With r2SCAN, we obtain for the (10-11) surface of Ba2SeH2 (space group P-3m1) (13.9 Å film) an E_vac − E_VBM of 3.01 eV.